* V2CrGe6 (C222): r2SCAN meta-GGA magnetic ordering (Curie) temperature 295 K, MFA critical temperature Tc 391 K, Curie–Weiss temperature 391 K, bandwidth of the spin-wave dispersion 208 meV
* Mg3PdAu2 (P4/mmm): r2SCAN meta-GGA zz component of the Au electric-field-gradient tensor in its principal axis system -0.69 ×10²¹ V/m², asymmetry parameter of the electric field gradient at Au 0.00
* cubic Laves phase MgCu2: rVV10 isotropic shear modulus 35.6 GPa, polycrystalline Young's modulus E 94.5 GPa, Poisson's ratio of a randomly oriented polycrystal 0.326, stiffness matrix element C11 126 GPa, stiffness matrix element C12 72.8 GPa, stiffness matrix element C13 72.8 GPa; vs experiment: shear modulus = 36 GPa (Voigt average from measured stiffnesses), C11 = 123 GPa, C12 = 71.7 GPa
* MgRhPt (Imma): r2SCAN meta-GGA zz component of the Pt electric-field-gradient tensor in its principal axis system -18.6 ×10²¹ V/m², asymmetry parameter of the electric field gradient at Pt 0.12